Simulation summary

## GeSeTe, sheet, +1% biaxial strain in its plane
HSE06 results
near-Fermi-level density of states (DOS, window half-width ≈ 0.2 eV): 0.322 states/eV per atom
strain energy per atom: 0.778 meV atom⁻¹
average in-plane stress (tensile positive): 0.599 N/m

## GaCr6P (Pm-3)
HSE06 results
near-Fermi-level density of states (DOS, window half-width ≈ 0.2 eV): 0.473 states/eV per atom
isotropic shear modulus μ (Hill approximation): 157.5 GPa
isotropic Young's modulus in the Voigt–Reuss–Hill (VRH) scheme: 397.2 GPa
single-crystal elastic constant C11: 523.0 GPa
single-crystal elastic constant C12: 154.3 GPa
single-crystal elastic constant C44: 141.7 GPa

## PtFe3Hf4 (P4/mmm)
HSE06 results
near-Fermi-level density of states (DOS, window half-width ≈ 0.2 eV): 0.260 states/eV per atom

## Nb5Te4 (I4/m)
LDA results
near-Fermi-level density of states (DOS, window half-width ≈ 0.2 eV): 0.625 states/eV per atom

## SnTi2S3Se3 (P3m1), uniaxial [1-100] strain of -1.5%, laterally clamped
rev-vdW-DF2 results
near-Fermi-level density of states (DOS, window half-width ≈ 0.2 eV): 0.205 states/eV per atom
strain energy per atom: 2.121 meV atom⁻¹
uniaxial stress (+ tensile, − compressive): -1.865 GPa

## Heusler AlVMn2
r²SCAN+SOC results
remark: doubtful
near-Fermi-level density of states (DOS, window half-width ≈ 0.2 eV): 0.631 states/eV per atom
largest local spin magnetic moment μ_spin: 1.772 μ_B
largest orbital moment magnitude on any atom: 0.023 μ_B
experiment: ordered moment 1.5 μB (L21, for Mn, 298 K, neutron powder diffraction)

## EuCsTe2 (P63/mmc), -1.2% strain applied along the [0001] axis
r2SCAN results
near-Fermi-level density of states (DOS, window half-width ≈ 0.2 eV): 0.774 states/eV per atom
electron spin polarization in an energy window around EF: 77.96 %
largest local spin magnetic moment μ_spin: 6.288 μ_B
strain energy per atom: 0.594 meV atom⁻¹
uniaxial stress (+ tensile, − compressive): -0.332 GPa

## InAg4Sc5 (P4/mmm)
r2SCAN results
near-Fermi-level density of states (DOS, window half-width ≈ 0.2 eV): 0.719 states/eV per atom

## V2CSb (P63/mmc)
rev-vdW-DF2 results
near-Fermi-level density of states (DOS, window half-width ≈ 0.2 eV): 1.042 states/eV per atom

## BiNiNb2 (P21/m)
PBEsol results
near-Fermi-level density of states (DOS, window half-width ≈ 0.2 eV): 0.839 states/eV per atom
isotropic shear modulus μ (Hill approximation): 33.57 GPa
isotropic Young's modulus in the Voigt–Reuss–Hill (VRH) scheme: 93.59 GPa
isotropic Poisson ratio (VRH): 0.394
longitudinal acoustic velocity (polycrystalline average): 4.266 km s⁻¹
speed of sound (shear waves, polycrystal): 1.784 km s⁻¹

## Ni2Co3IrRu2 (Pmmm), +0.75% (001) biaxial strain
LDA results
near-Fermi-level density of states (DOS, window half-width ≈ 0.2 eV): 1.384 states/eV per atom
electron spin polarization in an energy window around EF: -12.20 %
largest local spin magnetic moment μ_spin: 1.363 μ_B

## PdZr3Hf3Sb2 (P-62m), +4.5% biaxial (0001) strain at constant perpendicular cell length
WC results
near-Fermi-level density of states (DOS, window half-width ≈ 0.2 eV): 0.612 states/eV per atom

## BiAu3Te4 (C2/m)
r2SCAN results
near-Fermi-level density of states (DOS, window half-width ≈ 0.2 eV): 0.309 states/eV per atom

## Co5In2Ni (R3m), +2% biaxial strain in the (10-10) plane, other dimensions held
HISS results
remark: doubtful: the cells may be in different spin or electronic states, so their differences needn't come from the stated change
near-Fermi-level density of states (DOS, window half-width ≈ 0.2 eV): 0.178 states/eV per atom
electron spin polarization in an energy window around EF: 9.44 %
largest local spin magnetic moment μ_spin: 2.369 μ_B

## BaCu4As2 (R-3m), -0.8% biaxial strain in the (0001) plane
HSE06 results
near-Fermi-level density of states (DOS, window half-width ≈ 0.2 eV): 0.141 states/eV per atom

## AlB2-type TiB2
SCAN results
near-Fermi-level density of states (DOS, window half-width ≈ 0.2 eV): 0.133 states/eV per atom

## ZnNi2Sc2 (Immm), -2.25% biaxial (010) strain at constant perpendicular cell length
r2SCAN results
near-Fermi-level density of states (DOS, window half-width ≈ 0.2 eV): 0.586 states/eV per atom
strain energy per atom: 14.57 meV atom⁻¹
average in-plane normal stress (+ tensile, − compressive): -6.602 GPa

## Al6CoLa (P4/mmm)
vdW-DF-cx results
near-Fermi-level density of states (DOS, window half-width ≈ 0.2 eV): 0.419 states/eV per atom

## IrCo5 (P4/mmm), -0.5% (001) biaxial strain
r2SCAN results
near-Fermi-level density of states (DOS, window half-width ≈ 0.2 eV): 0.842 states/eV per atom
electron spin polarization in an energy window around EF: -59.42 %
largest local spin magnetic moment μ_spin: 2.006 μ_B

## Co3Si (P63/mmc), +3% uniaxial strain along [1-100], other dimensions held
r2SCAN results
near-Fermi-level density of states (DOS, window half-width ≈ 0.2 eV): 0.964 states/eV per atom
strain energy per atom: 12.76 meV atom⁻¹
uniaxial stress (+ tensile, − compressive): 12.83 GPa

## AlFeLa2O6 (P4/mmm)
LDA results
near-Fermi-level density of states (DOS, window half-width ≈ 0.2 eV): 0.272 states/eV per atom
electron spin polarization in an energy window around EF: -69.68 %
largest local spin magnetic moment μ_spin: 3.629 μ_B

## SnCo2Zr2 (P4/mbm)
r2SCAN results
near-Fermi-level density of states (DOS, window half-width ≈ 0.2 eV): 0.744 states/eV per atom

## PtLa4Se3 (Cmmm), +1% strain applied along the [010] axis
v2-sregTM results
near-Fermi-level density of states (DOS, window half-width ≈ 0.2 eV): 0.664 states/eV per atom

## Fe5Co2Ni (R3m), +3.6% biaxial strain in the (0001) plane
r2SCAN results
near-Fermi-level density of states (DOS, window half-width ≈ 0.2 eV): 0.678 states/eV per atom
electron spin polarization in an energy window around EF: -58.35 %
largest local spin magnetic moment μ_spin: 3.066 μ_B
strain energy per atom: 34.91 meV atom⁻¹
average in-plane normal stress (+ tensile, − compressive): 12.95 GPa

## GaNiPtRh (F-43m), +1.5% (110) biaxial strain
HSE06 results
near-Fermi-level density of states (DOS, window half-width ≈ 0.2 eV): 0.379 states/eV per atom
electron spin polarization in an energy window around EF: -68.70 %
largest local spin magnetic moment μ_spin: 1.148 μ_B

## Ag8TaZr (C2/m)
r2SCAN results
near-Fermi-level density of states (DOS, window half-width ≈ 0.2 eV): 0.426 states/eV per atom
isotropic shear modulus μ (Hill approximation): 35.42 GPa
isotropic Young's modulus in the Voigt–Reuss–Hill (VRH) scheme: 96.65 GPa
isotropic Poisson ratio (VRH): 0.364
longitudinal acoustic velocity (polycrystalline average): 3.942 km s⁻¹
speed of sound (shear waves, polycrystal): 1.821 km s⁻¹

## CrPt7 (I4/mmm), +3% uniaxial strain along [001], other dimensions held
N12 results
near-Fermi-level density of states (DOS, window half-width ≈ 0.2 eV): 1.513 states/eV per atom
electron spin polarization in an energy window around EF: 31.13 %
largest local spin magnetic moment μ_spin: 2.531 μ_B

## Pb2In6Ba (P4/mmm)
HSE06 results
near-Fermi-level density of states (DOS, window half-width ≈ 0.2 eV): 0.484 states/eV per atom

## Np (P4/nmm), +3.6% (001) biaxial strain
PBEsol+SOC results
near-Fermi-level density of states (DOS, window half-width ≈ 0.2 eV): 3.158 states/eV per atom
mean Fermi speed: 1.318 10⁵ m/s

## CoZnSe2 (P-4m2)
rVV10 results
remark: not the ground state
near-Fermi-level density of states (DOS, window half-width ≈ 0.2 eV): 0.587 states/eV per atom
mean Fermi speed: 2.494 10⁵ m/s
electron spin polarization in an energy window around EF: -3.83 %
isotropic shear modulus μ (Hill approximation): 13.49 GPa
isotropic Young's modulus in the Voigt–Reuss–Hill (VRH) scheme: 34.47 GPa
single-crystal elastic constant C11: 65.92 GPa

## Ti3Hf3GeSi2 (P-62m)
LDA results
near-Fermi-level density of states (DOS, window half-width ≈ 0.2 eV): 0.559 states/eV per atom

## NiTaTiGe5 (P4/mmm)
HSE06 results
near-Fermi-level density of states (DOS, window half-width ≈ 0.2 eV): 0.407 states/eV per atom